| crystal | symmetry | functional | remark | bulk over shear modulus | longitudinal sound speed [km/s] | transverse sound speed [km/s] | mean sound speed [km/s] | Debye temperature [K] | minimum lattice thermal conductivity [W/(m K)] |
|---|---|---|---|---|---|---|---|---|---|
| intermetallic Y2Ir3Ga | P6_3/mmc | r2SCAN | metallic, and in good metals electrons carry most of the heat | 2.44 | 4.61 | 2.37 | 2.66 | 303 | 0.76 |